Computed values

HfTiVS6 [#156] (on the lattice of HfTiVSe6) was studied in rev-vdW-DF2, where its net magnetic moment μ equals 0.11 μB/atom.
Within rVV10, Ni3Bi [#139] is found to have a density of states N(E) averaged over approximately EF ± 0.2 eV of 0.855 states/eV per atom and a mean Fermi velocity ⟨vF⟩ of 3.391 10⁵ m/s.
Within DFT (r2SCAN), Ga5AlAs4Sb2 [#156] is found to have a volume per atom of 24.8 Å3/atom.
YZrCo2 [#123] was studied in PBEsol+SOC (remark: doubtful), where its net magnetic moment μ equals 0.22 μB/atom.